First-principles data

orthorhombic CaO2Zn (Pnma, #62) by rigid-ion Morse (force field) -> G_Hill 65.42 GPa, Young's modulus (Voigt–Reuss–Hill average) 166.8 GPa, highest Γ-point phonon frequency of the simulation cell 724.0 cm^-1, ν (Hill average) 0.275, longitudinal sound velocity v_l (polycrystalline) 6.547 km/s, transverse sound velocity v_t of the polycrystalline aggregate 3.647 km/s
tetragonal PSnSr4(101) slab (P4/mmm, #123), 13.1 Å thick by HSE -> calculated energy gap 0.0 eV
triclinic Al15GaHf4Ti4 (P1, #1), pair in the middle configuration by PET-MAD-S 1.6 (machine-learned potential) -> pair interaction energy E_int (negative values indicate attraction) 0.003 eV
monoclinic Ge2In2O7, substitutional rhodium impurity at the germanium site, 1 of 8 replaced by r²SCAN (remark: doubtful: a label or description may not fit the structure that was computed) -> average distance from the impurity site to the 4 nearest atoms 1.901 Å